First-principles data

Calculations on InGa₂N₃ (P3m1) ((0001)-plane biaxial strain: +2.4%) with DFT (r2SCAN) yield a strain-induced change in total energy of 15.51 meV per atom and an average in-plane stress (tensile positive) of 7.865 GPa.